Computed values

r2SCAN meta-GGA predicts that Ti4GaC2Se (P-6m2, no. 187) has an absorption of a small sphere in water (400 to 700 nm) of 15 μm²/μm³ and an absorption of a small sphere in water (700 to 1350 nm) of 5.5 μm²/μm³.
r2SCAN+U+rVV10 predicts that Fe2SbBr8 (C2/m, no. 12) has an electron density of states mass of 4.8 m_e, an effective density of conduction states at 300 K of 2.6e+20 per cm³, a distance to the next conduction band of its spin of 1.74 eV, a hole mass of 1.4 m_e, a hole density of states mass of 2.0 m_e and an effective density of valence states at 300 K of 7.3e+19 per cm³.
r2SCAN meta-GGA gives the lanthanum yttrium magnesium carbide La2YMgC (P4/mmm, no. 123) a mean Bader charge (La) of 1.08 e, a mean Bader charge (Y) of 1.28 e, a mean Bader charge (Mg) of -1.27 e and a mean Bader charge (C) of -2.18 e.
GW (G0W0@r2SCAN) gives kyanite-type Al2GeO5 (P-1, no. 2) a calculated least direct gap of 7.50 eV, a quasiparticle weight at valence top of 0.81, a quasiparticle weight at conduction bottom of 0.85, a calculated band gap with spin-orbit coupling of 7.40 eV and a calculated least direct gap with spin-orbit coupling of 7.50 eV.
r2SCAN meta-GGA gives CaAl2Ge2 (P-3m1) a field gradient Vzz (Ca) of -0.10 ×10²¹ V/m², a field gradient's asymmetry (Ca) of 0.00, a quadrupole coupling size (Ca) of 0.096 MHz, a highest NQR line (Ca) of 0.021 MHz, a field gradient Vzz (Al) of 0.30 ×10²¹ V/m² and a field gradient's asymmetry (Al) of 0.00.
r2SCAN meta-GGA gives KIn(SO4)2 (C2/m, no. 12) a hole mass (along b) of 2.5 m_e, a hole mass (at 7° from [10−1]) of 3.4 m_e and a hole mass (at 9° from [101]) of 13 m_e.
r2SCAN meta-GGA gives the calcium nickel silicide CaNi9Si2 (I41/amd, no. 141) a volume of 12.0 Å³/atom.
r2SCAN+U gives Ni(NO3)2 (Pa-3, no. 205) a site moments (Ni) of 1.73 μB.
r2SCAN+rVV10 gives K3Nb2Se11 (P21/c) an energy above hull of 0.0 meV/atom, a cohesive energy of 3.76 eV/atom and a density of 4.32 g/cm³.
r2SCAN meta-GGA gives the strontium copper chromium sulfide SrCuCrS3 (Cmcm, no. 63) an electron mass (along c) of 0.41 m_e, an electron mass (along a) of 2.2 m_e and an electron mass (along b) of 7.3 m_e.
r2SCAN meta-GGA predicts that the cobalt aluminum germanide Co2Al2Ge (P-3m1, no. 164) has a bulk modulus of 165 GPa.
r2SCAN meta-GGA gives the thallium cadmium neptunium oxide TlCd2NpO6 (R3, no. 146) a volume of 15.6 Å³/atom.
r2SCAN meta-GGA gives the Ba-Co-Ga compound BaCoGa3 (Pm-3m, no. 221) an energy of formation of -0.33 eV/atom.
r2SCAN meta-GGA predicts that the Nb-V-Ir compound Nb3V3Ir2 (R32, no. 155) has a mean interband ε2 from 800 to 2500 nm of 63.
r2SCAN meta-GGA predicts that the strontium palladium arsenide SrPd4As6 (C2/c, no. 15) has a volume of 19.8 Å³/atom.
r2SCAN+rVV10 predicts that CsTaSBr4 (C2, no. 5) has a distance to the next valence band of 0.04 eV.
r2SCAN+rVV10 shifted to the HSE06 gap gives Ca6Sb2AsP (P21/c, no. 14) a refractive index at long wavelengths of 2.81, an electronic permittivity of 7.88, a refractive index at 589 nm of 3.59, a birefringence at long wavelengths of 0.061, a birefringence at 589 nm of 0.133 and an onset of direct absorption at 1 per μm of 1.99 eV.
r2SCAN meta-GGA predicts that Sr3CoON2 (P4/mmm) has a quadrupole coupling size (O) of 0.887 MHz, a highest NQR line (O) of 0.266 MHz, a field gradient Vzz (N) of -1.90 ×10²¹ V/m², a field gradient's asymmetry (N) of 0.04, a quadrupole coupling size (N) of 0.937 MHz and a highest NQR line (N) of 0.711 MHz.
r2SCAN+rVV10 shifted to the HSE06 gap predicts that Cs2RuCl5F (I4mm, no. 107) has a refractive index at 589 nm (across c) of 1.90 and a refractive index at 589 nm (along c) of 1.86.
r2SCAN meta-GGA predicts that CaLa2Sn (P4/mmm) has a mean Bader charge (Ca) of 1.14 e, a mean Bader charge (La) of 0.48 e and a mean Bader charge (Sn) of -2.11 e.
r2SCAN shifted to the HSE06 gap gives the barium strontium lead oxide BaSr2PbO5 (Immm, no. 71) an onset of direct absorption at 1 per μm of 3.46 eV, a calculated onset above band gap of 0.41 eV, an onset of direct absorption at 10 per μm of 4.22 eV, a direct absorption at 589 nm of 0.00 per μm and an efficiency of an ideal solar cell 0.5 μm thick by direct absorption of 1.3 %.
r2SCAN meta-GGA predicts that the Ni-Pt-Ag compound NiPt2Ag (R-3m, no. 166) has a calculated band gap of 0.00 eV.
r2SCAN+rVV10 predicts that the silver bromide Ag2Br3 (C2/m, no. 12) has a nearest neighbours (Ag–Br) of 2.66 Å.
r2SCAN meta-GGA gives the Cr-Co-Al compound CrCoAl5 (P4/mmm, no. 123) a permittivity at 633 nm (ε1) of 2.1 and a permittivity at 633 nm (ε2) of 18.